Simulation summary

GdMoB4 (space group Pbam), Gd-155 Mossbauer data by r²SCAN → isomer shift δ at the Gd site referred to a source embedded in SmPd3 0.52 mm/s, e²qQ for Gd -3.39 mm/s, V_zz(Gd) -7.70 ×10²¹ V/m², asymmetry parameter of the electric field gradient at Gd 0.53
GdRu2Ge2 (space group I4/mmm), Gd-155 Mossbauer data by r²SCAN → isomer shift δ at the Gd site referred to a source embedded in SmPd3 0.51 mm/s, e²qQ for Gd -8.38 mm/s, V_zz(Gd) -19.0 ×10²¹ V/m², asymmetry parameter of the electric field gradient at Gd 0.00
GdLuCu2Ge2 (space group P3m1), 155Gd Mössbauer spectrum by r²SCAN → isomer shift δ at the Gd site referred to a source embedded in SmPd3 0.51 mm/s, e²qQ for Gd -1.09 mm/s, V_zz(Gd) -2.48 ×10²¹ V/m², asymmetry parameter of the electric field gradient at Gd 0.00
CsGdZnTe3 (space group Cmcm), Gd-155 Mossbauer data by r²SCAN+rVV10 → isomer shift δ at the Gd site referred to a source embedded in SmPd3 0.54 mm/s, e²qQ for Gd 2.29 mm/s, V_zz(Gd) 5.21 ×10²¹ V/m², asymmetry parameter of the electric field gradient at Gd 0.22
RbGdCdS3 (space group Cmcm), Gd-155 Mossbauer data by r²SCAN+rVV10 → isomer shift δ at the Gd site referred to a source embedded in SmPd3 0.52 mm/s, e²qQ for Gd 3.89 mm/s, V_zz(Gd) 8.83 ×10²¹ V/m², asymmetry parameter of the electric field gradient at Gd 0.69
scheelite-type NaGdW2O8 (space group I-4), Gd-155 Mossbauer data by r²SCAN → isomer shift δ at the Gd site referred to a source embedded in SmPd3 0.59 mm/s, e²qQ for Gd -3.45 mm/s, V_zz(Gd) -7.84 ×10²¹ V/m², asymmetry parameter of the electric field gradient at Gd 0.00
LaGdZn2As2O2 (space group P4mm), Gd-155 Mossbauer data by r²SCAN → isomer shift δ at the Gd site referred to a source embedded in SmPd3 0.55 mm/s, e²qQ for Gd 8.20 mm/s, V_zz(Gd) 18.6 ×10²¹ V/m², asymmetry parameter of the electric field gradient at Gd 0.00
Gd2Pt4ZnSi3 (space group P-4m2), Gd-155 Mossbauer data by r²SCAN → isomer shift δ at the Gd site referred to a source embedded in SmPd3 0.58 mm/s, e²qQ for Gd 3.02 mm/s, V_zz(Gd) 6.85 ×10²¹ V/m², asymmetry parameter of the electric field gradient at Gd 0.19
GdCmS3 (space group Pnma), 155Gd Mössbauer spectrum by r²SCAN → isomer shift δ at the Gd site referred to a source embedded in SmPd3 0.54 mm/s, e²qQ for Gd -3.05 mm/s, V_zz(Gd) -6.94 ×10²¹ V/m², asymmetry parameter of the electric field gradient at Gd 0.50
SrGd2O4 (space group Fd-3m), Gd-155 Mossbauer data by r²SCAN → isomer shift δ at the Gd site referred to a source embedded in SmPd3 0.50 mm/s, e²qQ for Gd -7.47 mm/s, V_zz(Gd) -17.0 ×10²¹ V/m², asymmetry parameter of the electric field gradient at Gd 0.00
GdCd3 (space group P63/mmc), Gd-155 Mossbauer data by r²SCAN → isomer shift δ at the Gd site referred to a source embedded in SmPd3 0.54 mm/s, e²qQ for Gd 2.56 mm/s, V_zz(Gd) 5.81 ×10²¹ V/m², asymmetry parameter of the electric field gradient at Gd 0.00
GdCuZn2 (space group Cmcm), 155Gd Mössbauer spectrum by r²SCAN → isomer shift δ at the Gd site referred to a source embedded in SmPd3 0.34 mm/s, e²qQ for Gd 2.79 mm/s, V_zz(Gd) 6.35 ×10²¹ V/m², asymmetry parameter of the electric field gradient at Gd 0.87
GdAsS (space group Pnma), Gd-155 Mossbauer data by r²SCAN → isomer shift δ at the Gd site referred to a source embedded in SmPd3 0.60 mm/s, e²qQ for Gd 1.65 mm/s, V_zz(Gd) 3.74 ×10²¹ V/m², asymmetry parameter of the electric field gradient at Gd 0.46
Rb3Gd(PO4)2 (space group P-3m1), 155Gd Mössbauer spectrum by r²SCAN → isomer shift δ at the Gd site referred to a source embedded in SmPd3 0.56 mm/s, e²qQ for Gd 2.04 mm/s, V_zz(Gd) 4.64 ×10²¹ V/m², asymmetry parameter of the electric field gradient at Gd 0.00
Ra3Gd2MoO9 (space group P-3m1), Gd-155 Mossbauer data by r²SCAN → isomer shift δ at the Gd site referred to a source embedded in SmPd3 0.40 mm/s, e²qQ for Gd -0.21 mm/s, V_zz(Gd) -0.47 ×10²¹ V/m², asymmetry parameter of the electric field gradient at Gd 0.00
GdAuSnTe3 (space group Cmcm), Gd-155 Mossbauer data by r²SCAN+rVV10 → isomer shift δ at the Gd site referred to a source embedded in SmPd3 0.61 mm/s, e²qQ for Gd -3.07 mm/s, V_zz(Gd) -6.98 ×10²¹ V/m², asymmetry parameter of the electric field gradient at Gd 0.44
Ba4GdTc3O12 (space group C2/m), Gd-155 Mossbauer data by r²SCAN → isomer shift δ at the Gd site referred to a source embedded in SmPd3 0.46 mm/s, e²qQ for Gd -1.31 mm/s, V_zz(Gd) -2.98 ×10²¹ V/m², asymmetry parameter of the electric field gradient at Gd 0.60
Gd2Ir3Ge5 (space group Ibam), 155Gd Mössbauer spectrum by r²SCAN → isomer shift δ at the Gd site referred to a source embedded in SmPd3 0.65 mm/s, e²qQ for Gd 2.24 mm/s, V_zz(Gd) 5.10 ×10²¹ V/m², asymmetry parameter of the electric field gradient at Gd 0.99
LiGdCr2O8 (space group I-4m2), Gd-155 Mossbauer data by r²SCAN → isomer shift δ at the Gd site referred to a source embedded in SmPd3 0.61 mm/s, e²qQ for Gd 2.91 mm/s, V_zz(Gd) 6.62 ×10²¹ V/m², asymmetry parameter of the electric field gradient at Gd 0.00
GdYPt2Ga4 (space group Amm2), Gd-155 Mossbauer data by r²SCAN → isomer shift δ at the Gd site referred to a source embedded in SmPd3 0.46 mm/s, e²qQ for Gd -4.95 mm/s, V_zz(Gd) -11.2 ×10²¹ V/m², asymmetry parameter of the electric field gradient at Gd 0.97
Cs2LiGdAt6 (space group Fm-3m), Gd-155 Mossbauer data by r²SCAN+rVV10 → isomer shift δ at the Gd site referred to a source embedded in SmPd3 0.54 mm/s, e²qQ for Gd 0.00 mm/s
Na9GdGe4S12 (space group C2), Gd-155 Mossbauer data by r²SCAN → isomer shift δ at the Gd site referred to a source embedded in SmPd3 0.49 mm/s, e²qQ for Gd -2.48 mm/s, V_zz(Gd) -5.64 ×10²¹ V/m², asymmetry parameter of the electric field gradient at Gd 0.74
RaGdAuSe3 (space group Cmcm), Gd-155 Mossbauer data by r²SCAN+rVV10 → isomer shift δ at the Gd site referred to a source embedded in SmPd3 0.59 mm/s, e²qQ for Gd 2.45 mm/s, V_zz(Gd) 5.57 ×10²¹ V/m², asymmetry parameter of the electric field gradient at Gd 0.56
K3GdF6 (space group P21/c), Gd-155 Mossbauer data by r²SCAN → isomer shift δ at the Gd site referred to a source embedded in SmPd3 0.55 mm/s, e²qQ for Gd 2.39 mm/s, V_zz(Gd) 5.42 ×10²¹ V/m², asymmetry parameter of the electric field gradient at Gd 0.45